First-principles data

[r2SCAN meta-GGA] substitutional Ta on the W site in amorphous W64B20N16, mean across local environments, one per site (remark: a learned potential made the glass): Ta Bader charge = 1.30 e, volume assigned to tantalum by Bader partitioning of the charge density = 12.6 Å3, magnetic moment of Ta = 0 μ_B, nearest-neighbour distance from Ta = 2.11 Å